{"compound": "α-cristobalite SiO2(101) with 4.9 NH2 per nm²", "system": "etch step (*O)SiF3 + HCl(g) → *OH + SiClF3(g) (HCl breaking the last Si-O back bond; once the site has reacted with 2 HF), supercell cross-section 1.63 nm²", "method": "HSE06-D3(BJ)//r²SCAN+rVV10", "remark": "not checked against measurements; a better way to the gas may need less; the surface is metastable, as it has a lower form", "desorption energy of the gaseous product [eV]": 0.46}
{"compound": "fluorine-terminated m-HfO2(001) with a bridging F density of 7.6 nm⁻²", "system": "F atom (in C5HF6O2; bonded to C, and to Hf of the surface) of reacted hexafluoroacetylacetone (enol) (split into C5HF6O2 (on Hf) and H (on O)), adsorption density 0.95 nm⁻²", "method": "r²SCAN ΔSCF on r²SCAN+rVV10 geometries", "remark": "not checked against measurements; one of several forms of this termination; the surface is metastable, as it has a lower form; other products may be lower", "core-level F 1s binding-energy shift (relative to F bonded to C in gaseous Hhfac, a mean over 3 such atoms) [eV]": -0.50, "initial-state part of the F 1s shift (relative to F bonded to C in gaseous Hhfac, a mean over 3 such atoms) [eV]": 0.99, "final-state (screening) part of the F 1s shift (relative to F bonded to C in gaseous Hhfac, a mean over 3 such atoms) [eV]": -1.49}
{"compound": "Al(N(CH3)2)2(acac) adsorbed on Al/Cu-terminated θ-CuAl2(101)", "system": "acac: acetylacetonate", "method": "r²SCAN+rVV10//rev-vdW-DF2", "remark": "the same calculation in rev-vdW-DF2 missed its lab check on binding energies", "harmonic free energy of adsorption at 10 Pa (200 °C) [eV]": -0.93, "harmonic free energy of adsorption at 10 Pa (300 °C) [eV]": -0.60, "harmonic free energy of adsorption at 10 Pa (400 °C) [eV]": -0.27}
{"compound": "amorphous Ga2O3", "system": "O atom (bonded to 2 Ga; to 3 Ga without the defect; 1.91 Å from the defect) at interstitial H (charge +1; as a hydroxyl; nearest metals Ga at 2.4 Å, Ga at 2.5 Å, Ga at 2.5 Å, Ga at 2.6 Å and Ga at 3.0 Å)", "method": "DFT-r2SCAN", "remark": "such values missed their lab check; a learned potential made the glass", "quadrupole coupling C_Q of ¹⁷O [MHz]": -3.75, "field-gradient asymmetry η": 0.83}
{"compound": "clean (100) surface of germanium with p(2×2) ordering of buckled dimers", "system": "Al atom (in AlCl2; bonded to 2 Cl, and to 2 Ge of the surface) of the adsorbed product of the step AlCl3 → AlCl2* + Cl*, adsorption density 0.78 nm⁻²", "method": "PBEsol ΔSCF on r²SCAN+rVV10 geometries", "remark": "its lab check passed, but had no case like this; its calibration, in a metal, may not carry over; the product may have lower forms", "core-level Al 2p3/2 binding energy (from the vacuum level of the adsorbate-free surface, calibrated to one measured line) [eV]": 78.18}
{"compound": "reaction Mo((CH3)3CN)2(N(CH3)2)2(g) + Si2H6(g) → MoSi2(s) + 2 (CH3)3CNH2(g) + 2 CH3NCH2(g) + 2 H2(g)", "method": "ωB97M-V with measured sublimation enthalpies and rev-vdW-DF2's formation energy of the solid", "remark": "this method missed its lab check", "reaction enthalpy at 298 K [eV]": -2.69}
{"compound": "dissociation of IrO(chd)* into IrO* and chd* on Ir(100)", "system": "chd: 1,3-cyclohexadiene", "method": "optB88-vdW//rev-vdW-DF2", "remark": "this method puts whole depositions too far uphill", "reaction energy (each species adsorbed separately) [eV]": -1.16}
{"compound": "cubic AuAl2", "space_group": "Fm-3m", "system": "Ar interstitial (Ar_i), most favorable position, Ar surrounded by 8 Al and 6 Au atoms", "method": "DFT-r2SCAN", "remark": "rough, from a coarse k-mesh", "relaxation volume [Å³]": 21.5}
{"compound": "Mo(110), with half a layer of O in threefold hollows (2×1)", "system": "O atom (bonded to Mo, and to 3 Mo of the surface) of intact adsorbed MoOCl4, coverage 0.89 per nm²", "method": "r²SCAN ΔSCF on r²SCAN+rVV10 geometries", "remark": "its lab check passed, but had no case like this; partly dissociated, with a bond stretched by over 18%; at best metastable, as a reacted form is lower", "core-level O 1s binding energy (from the Fermi level, calibrated to one measured line) [eV]": 530.66}
{"compound": "reaction 3 Al(CH3CH(CH2)CH3)3(g) + Ni(CO)4(g) → NiAl3(s) + 9 CH3C(CH2)CH3(g) + 4 CO(g) + 9/2 H2(g)", "method": "rev-vdW-DF2", "remark": "this method missed its lab check, putting depositions too far uphill", "electronic reaction energy [eV]": 7.41, "reaction free energy with each gas at 1 bar (200 °C) [eV]": -3.35, "reaction free energy with each gas at 1 bar (300 °C) [eV]": -5.28, "reaction free energy with each gas at 1 bar (400 °C) [eV]": -7.21}
{"compound": "the gas-phase ion-pair formation e⁻ + Fe(CO)3(thf) → Fe(CO)2(thf)⁻ + CO⁺ + e⁻", "system": "thf: tetrahydrofuran", "method": "B2GP-PLYP-D3(BJ)//ωB97X-D3(BJ)", "remark": "not checked against measurements; spin-contaminated; a ground state's spin is unsure", "thermochemical threshold energy at 0 K [eV]": 15.93}
{"compound": "amorphous In-Ga-Zn-O (In:Ga:Zn = 1:2:1)", "system": "O atom (bonded to 1 In and 2 Ga; 3.06 Å from the defect) at interstitial H (charge -1; as H on metal; nearest metals Ga at 1.5 Å, Ga at 2.6 Å, Ga at 2.8 Å, Ga at 3.4 Å and Zn at 3.4 Å)", "method": "HSE06 on r²SCAN geometries", "remark": "such values missed their lab check; a learned potential made the glass; usually not the lowest form at this charge; includes a lasting rearrangement of the glass", "quadrupole coupling C_Q of ¹⁷O [MHz]": 5.33}
{"compound": "a free-standing (10-10) film of 6 cation layers cut from wurtzite (P63mc) ZnO", "system": "2×1 cell, bare, doped with 1 Mg for Zn per 34 Å² cell, dopants in the middle layers", "method": "r²SCAN+rVV10", "remark": "not checked against measurements", "mean effective coordination number of Mg": 4.0, "mean bond length of Mg [Å]": 1.958, "mean Bader charge of Mg [e]": 1.66, "mean change in the bond vectors far from the dopants [Å]": 0.00}
{"compound": "elementary step HCOOH* ⟶ COOH* + H* on a Ru(10-15) surface precovered with 4-isopropyltoluene at 0.6 nm⁻²", "system": "1.69 nm² cell, cymene: p-cymene", "method": "optB88-vdW//rev-vdW-DF2", "remark": "the same calculation in rev-vdW-DF2 missed its lab check on clean surfaces' barriers; the search may have missed a lower arrangement of the layer; any barrier to entering the layer is left out", "energy of the transition state relative to the gas-phase reactant [eV]": -0.96}
{"compound": "a 4-atom Nb cluster on bare θ-TaN(0001), ending in Ta", "system": "lowest heaped or upright form", "method": "DFT-PBEsol", "shortest Nb-Nb distance within the cluster [Å]": 2.37, "shortest distance to a surface Ta atom [Å]": 2.76, "net Bader charge on the cluster [e]": 0.13, "net Hirshfeld spin moment on the cluster [μB]": 0.0, "adhesion energy against the free cluster frozen in this shape (positive if bound) [eV]": 14.29}
{"compound": "amorphous In-Zn oxide (In:Zn = 1:5)", "system": "O atom (bonded to 2 In and 2 Zn at 1.95 to 2.49 Å), defect-free, quenched sample 6", "method": "LAK on r²SCAN geometries", "remark": "such values missed their lab check; a learned potential made the glass; the sign means little, as η is near 1", "quadrupole coupling C_Q of ¹⁷O [MHz]": 1.80}
{"compound": "aqueous cleavage of the Ge-H bond of Ge(GeH3)3-H (a cluster model of germanium) by HF with H3O⁺", "system": "1 M pre-complexed etchant, +3 explicit H2O, direct reaction, no adduct formed", "method": "LC-ωPBE-D3(BJ)/SMD//B3LYP-D4", "remark": "this method missed its lab check; the change with temperature is unreliable; ωB97M-V's barriers for Ge and SiGe are far above those from measured etch rates", "log10 of the Eyring rate per bond in s⁻¹ (80 °C, 1 mol/L of preassociated etchant)": -8.7}
{"compound": "amorphous In-Ga-Zn-O (In:Ga:Zn = 2:1:3)", "system": "O atom (neighbours Zn at 1.94 Å (which has 4 O), Zn at 1.97 Å (4 O), In at 2.08 Å (5 O), Zn at 2.47 Å (5 O); 3.86 Å from the defect) at an O vacancy (charge +2; the missing O was bonded to 1 In and 3 Zn; nearest metals Zn at 1.9 Å, Zn at 2.1 Å, In at 2.5 Å, Zn at 2.6 Å and Zn at 3.1 Å)", "method": "r²SCAN ΔSCF", "remark": "not checked against measurements; a learned potential made the glass; without the cell's charged background, about 0.2 eV higher per unit of positive charge", "core-level O 1s binding-energy shift (relative to its element's mean in the defect-free film) [eV]": -0.58}
{"compound": "transition state for the gas-phase protolysis reaction SiF2(CH3)2 + HF → SiF3CH3 + CH4", "system": "singlet pathway", "method": "ωB97X-D3(BJ)", "H-C distance (forming bond) [Å]": 1.32, "H-C Mayer bond order (forming bond)": 0.46}
{"compound": "GeO2-on-germanium system with (001) substrate orientation", "system": "Ge atom (bonded to 4 Ge at 2.45 to 2.50 Å; 3.2 Å from the defect's centre; 2.0 Å into the Ge from the interface) at interstitial H (charge +1; 4.1 Å into the Ge from the interface) in a stack", "method": "PBEsol ΔSCF on HSE06 geometries", "remark": "atoms' shifts narrowly missed their lab check; one small model of the interface", "core-level Ge 2p binding-energy shift (relative to the same atom without the defect) [eV]": 0.25, "initial-state part of the Ge 2p shift (relative to the same atom without the defect) [eV]": 0.28, "final-state (screening) part of the Ge 2p shift (relative to the same atom without the defect) [eV]": -0.03}
{"compound": "bare α-Al2O3(0001)", "system": "surface Al atom (bonded to 3 O, and to O of the adsorbate; 0.5 Å above the adsorbate-free surface's top heavy atom) beside intact adsorbed HCHO, coverage 0.73 per nm²", "method": "HSE06 ΔSCF on r²SCAN+rVV10 geometries", "remark": "its calibration, in a metal, may not carry over", "core-level Al 2p3/2 binding energy (from the vacuum level of the adsorbate-free surface, calibrated to one measured line) [eV]": 78.43}
{"compound": "adsorbate-free AlN(10-10)", "system": "band of the C-H stretch of CH3 bonded to N (the 3rd highest in wavenumber of 6 such; one mode per cell) at the reacting site after the step Hf(NMe2)4 → Hf(NMe2)3* + NMe2*, supercell cross-section 0.9 nm²", "method": "DFT-PBEsol", "remark": "not checked against measurements; the product may have lower forms; rough, from few k-points", "infrared intensity (per cell, summed over both in-plane directions) [km/mol]": 23}
{"compound": "underdense amorphous InGaZnO4 of density 5.24 g/cm³", "system": "O atom (bonded to 3 In; 3.97 Å from the defect) at an O vacancy with one H 2.5 Å away (charge -1; as H on metal; the missing O was bonded to 1 In and 2 Zn; the metals nearest to the vacant site are Zn at 1.2 Å, In at 1.9 Å, Zn at 2.8 Å, Ga at 3.1 Å and Ga at 3.4 Å)", "method": "HSE06 on r²SCAN geometries", "remark": "such values missed their lab check; a learned potential made the glass; metals trap two of the electrons, and in HSE06 such forms are almost never as stable as charge +1", "quadrupole coupling C_Q of ¹⁷O [MHz]": 4.56}
{"compound": "adsorbate-free GaN(10-10)", "system": "band of the antisymmetric Ga-N stretch of N bonded to three Ga and Hf (mixed with the motion of the slab's own bonds; Ga-N stretch of N bonded to three Ga and Hf; the 2nd highest in wavenumber of 3 such; 2 modes per cell) at the reacting site after the step HfCl4 → HfCl3* + Cl*, supercell cross-section 1.0 nm²", "method": "DFT-PBEsol", "remark": "the product may have lower forms", "mean length of the stretching bonds [Å]": 1.971}
{"compound": "Be/Si co-doped rocksalt AlN with 4.17% Be and 4.17% Si on the cation sites", "system": "zero stress, one Al44Be2Si2N48 special quasirandom structure (SQS)", "method": "r²SCAN+rVV10", "remark": "not checked against measurements", "lattice constant a [Å]": 4.022}
{"compound": "cubic BN", "space_group": "F-43m", "system": "B-on-N antisite (B_N), charge 0, spin 1, about Cs symmetry, nucleus: N with 4 B at 1.54 to 1.58 Å, 2.57 Å from the atom with the most spin, mean of 2 alike", "method": "DFT-HSE06", "remark": "the ground state is unsure", "isotropic ¹⁴N hyperfine coupling a [MHz]": 4.33, "axial ¹⁴N hyperfine coupling b (A∥ = a + 2b) [MHz]": 1.50, "quadrupole coupling eQVzz/h of ¹⁴N [MHz]": -0.26, "field-gradient asymmetry η": 0.39, "net spin on the atom (in its Voronoi cell) [electrons]": 0.049, "net s spin on the atom (in its PAW sphere) [electrons]": 0.003}
{"compound": "cubic HfN", "space_group": "Fm-3m", "system": "V_Hf–I complex", "method": "r²SCAN+rVV10 on rescaled r²SCAN geometries", "remark": "not checked against measurements; the lowest interstitial has a host atom off its site, which may take a high barrier to reach; the small cell strains the interstitial, raising its energy", "log10 of the vacancies per host atom needed to trap half of the I (100 °C)": -97.2, "log10 of the vacancies per host atom needed to trap half of the I (400 °C)": -53.7, "log10 of the vacancies per host atom needed to trap half of the I (800 °C)": -33.5}
{"compound": "O_i in a-In-Zn-O (In:Zn = 1:2)", "method": "HSE06 (relaxed in HSE06)", "remark": "a learned potential made the glass; not checked against measurements; it may sooner change its charge at most sites; a lower hop is often missed", "standard deviation over sites of the lowest single-hop barrier (charge 0, the O-O bond passes to another pair of O) [eV]": 0.22}
{"compound": "SiHCl3 on the wurtzite ZnO (10-10) surface, bare", "system": "coverage 0.75 per nm², reacted: split into SiHCl2 (on O and Zn) and Cl (on Zn), 1 Si-Cl bond opened", "method": "HSE06-D3//r²SCAN+rVV10", "remark": "not checked against measurements; other products may be lower", "reactive adsorption energy from the gas (negative if exothermic) [eV]": -2.95}
{"compound": "Ru atom inserted into amorphous ZrSiO4", "system": "charge state q = +2, lowest-energy site per supercell, averaged over supercells", "method": "DFT-r2SCAN", "remark": "this method missed its lab check; a learned potential made the glass", "distance from Ru to its nearest atom [Å]": 1.96}
{"compound": "excess helium atom in a-WSi2", "system": "in one cell, at the highest saddle of the easiest endless path, with nearby atoms W 1.81, Si 2.23, W 2.38 Å away, without zero-point energy", "method": "DFT-r2SCAN", "remark": "not checked against measurements; for H in metallic glasses such barriers are mostly above the measured ones; a learned potential made the glass", "activation energy of permeation (per atom, from He gas) [eV]": 3.54}
{"compound": "amorphous In-Zn oxide (In:Zn = 5:1)", "system": "O atom (bonded to 3 In and 1 Zn; 3.64 Å from the defect) at an O vacancy with one H 3.7 Å away (charge -1; as H on metal; the missing O was bonded to 3 In; the metals nearest to the vacant site are In at 1.9 Å, In at 2.0 Å, In at 2.4 Å, In at 2.7 Å and Zn at 4.0 Å)", "method": "DFT-r2SCAN", "remark": "not checked against measurements; a learned potential made the glass; the structure isn't a minimum in HSE06; it may ionize in a larger cell; metals trap two of the electrons, and in HSE06 such forms are almost never as stable as charge +1; without the cell's charged background, about 0.2 eV higher per unit of positive charge; with the core hole its sign may differ", "initial-state O 1s binding-energy shift (relative to its element's mean in the defect-free film) [eV]": 0.27, "initial-state O 1s binding-energy shift (relative to the same atom without the defect) [eV]": 0.07}